Computed values

compound & case & method & remark & result \\
\hline
V_O–S complex near the a-SiO$_2$/a-InGaZnO$_4$ interface & 1.3 Å into the amorphous InGaZnO4 from interface 1 & TASK & one site in one model; the glass itself may hold the carrier; includes a wider rearrangement of the stack; the same calculation in HSE06 missed its lab check & thermodynamic charge-state transition energy (+4/+2) measured from the valence band top of amorphous InGaZnO$_4$ 0.68 eV; thermodynamic charge-state transition energy (+2/0) measured from the valence band top of amorphous InGaZnO$_4$ 0.80 eV \\
V_O–H complex near the a-Al$_2$O$_3$/a-InGaZnO$_4$ interface & 0.4 Å into the amorphous Al2O3 from interface 2 & TASK & one site in one model; a metastable level in HSE06; the passivant doesn't stay bonded at the defect; includes a wider rearrangement of the stack; the same calculation in HSE06 missed its lab check & thermodynamic charge-state transition energy (+2/+1) measured from the valence band top of amorphous InGaZnO$_4$ 0.82 eV \\